Calculated properties

## Fe2Co (P-3m1, No. 164), biaxial ε_∥ = +1.5%, (0001) plane
r²SCAN results
remark: without LO-TO splitting
top optical phonon: 304 cm⁻¹

## MgGd3O (R-3m, No. 166)
HSE06 results
net moment: 0.00 μB per atom

## NbRuSi (P-6m2, No. 187)
HSE06 results
elastic Debye temperature: 471.6 K

## KRbAuBr3I (Pm)
revTPSS results
remark: doubtful: it includes the strain energy of another functional's geometry
energy of formation: -1.10 eV per atom